{"compound": "MnInAl2", "space_group": "P4/nmm", "method": "r2SCAN meta-GGA", "E_form [eV/atom]": -0.17}
{"compound": "TaMoO4", "space_group": "I41md", "method": "r2SCAN meta-GGA", "E_form [eV/atom]": -2.54}
{"compound": "GeS2", "space_group": "P1", "method": "HSE06 hybrid DFT", "calculated smallest direct band-gap energy E_g,dir [eV]": 3.99, "volumetric mass density [g cm⁻³]": 1.79, "lab value": "GeS2 (phase not stated): density 2.94 g/cm³ (287 K)"}
{"compound": "TiMo3Sn2", "space_group": "P-3m1", "method": "r2SCAN meta-GGA", "volumetric mass density [g cm⁻³]": 9.19, "E_hull (compound itself excluded from the hull) [meV/atom]": 265, "cohesive energy E_c [eV/atom]": 4.55, "Fermi-level density of states [per eV per atom]": 0.86}
{"compound": "Mg3Nb15Sn2 (103)", "space_group": "P-4m2", "method": "r2SCAN meta-GGA", "surface formation energy [J m⁻²]": 1.91}
{"compound": "Zr2Re2OsZn", "space_group": "Cmcm", "method": "r2SCAN meta-GGA", "volumetric mass density [g cm⁻³]": 13.30, "E_hull (compound itself excluded from the hull) [meV/atom]": 54, "cohesive energy E_c [eV/atom]": 6.40, "Fermi-level density of states [per eV per atom]": 0.41}
{"compound": "CuFeRu2O6", "space_group": "R3", "method": "r2SCAN+U", "volumetric mass density [g cm⁻³]": 6.68, "E_hull (compound itself excluded from the hull) [meV/atom]": 119, "Fermi-level density of states [per eV per atom]": 0.30}
{"compound": "KNa2VO4", "space_group": "I-42m", "method": "r2SCAN meta-GGA", "E_form [eV/atom]": -2.36}
{"compound": "Zr2PON", "space_group": "Pnnm", "method": "r2SCAN+rVV10", "E_form [eV/atom]": -2.28}
{"compound": "Pt3S2", "space_group": "Pnnm", "method": "r2SCAN+rVV10", "volumetric mass density [g cm⁻³]": 12.98, "E_hull (compound itself excluded from the hull) [meV/atom]": 23, "cohesive energy E_c [eV/atom]": 5.30, "Fermi-level density of states [per eV per atom]": 0.38}
{"compound": "HfZn2", "space_group": "P63/mmc", "method": "r2SCAN meta-GGA", "volumetric mass density [g cm⁻³]": 10.34, "cohesive energy E_c [eV/atom]": 3.39, "Fermi-level density of states [per eV per atom]": 0.217}
{"compound": "MoCrC2", "space_group": "Pmm2", "method": "derived from PBEsol and from the RPA on formation and cohesion (on r2SCAN's orbitals)", "RPA–DFT formation energy discrepancy [eV/atom]": 0.06}
{"compound": "Na2Sr2Ti9V2TcO28", "space_group": "R-3", "method": "r2SCAN+U", "total magnetic moment per atom [μB per atom]": 0.00}
{"compound": "BaSrPb2Cd4O8 (103)", "space_group": "I4/mmm", "method": "r2SCAN meta-GGA", "remark": "perhaps lowered by a distortion", "surface formation energy [J m⁻²]": 0.19}
{"compound": "NbCo3P2", "space_group": "Ama2", "method": "r2SCAN+rVV10", "volume per atom [Å³ per atom]": 11.7}
{"compound": "Hg3Sb2Se3", "space_group": "R3m", "method": "r2SCAN+D4", "E_form [eV/atom]": -0.16}